gas-phase dissociative electron attachment e⁻ + Ru(allyl)I(CO) → Ru(allyl)I⁻ + CO by PBE0-D3(BJ)//ωB97X-D3(BJ) (remark: not checked against measurements) → 0 K thermochemical threshold energy 0.34 eV